First-principles data

Crystal & Space group & System & Functional & Remark & Result \\
\hline
InK$_2$CsCl$_4$ & P2/m & - & PBEsol & - & bulk elastic modulus 18 GPa \\
In$_5$N$_4$P & R3m & at p = 20 GPa & r²SCAN & without LO-TO splitting & highest optical phonon frequency at Γ 660 1/cm \\
palladium diantimonide & Pnnm & under uniaxial strain of +2.4% in the [010] direction & r²SCAN & - & longest Sb–neighbour distance in the first coordination sphere 2.883 angstrom; mean transverse strain ε$_{trans}$ -0.668 % \\
K2AgOBr & P4/mmm & - & LDA & - & atomic volume 23 A^3/atom \\